Simulation summary

At the HSE06 hybrid DFT level, Pb(O2)Br2 (space group C2/m) shows a sizes of the largest moments within atomic spheres (O) of 0.57 μB.
According to r2SCAN+rVV10, RbLiWS4 (space group P2_1/m, #11) has a cohesive energy with spin-orbit coupling of 4.28 eV/atom.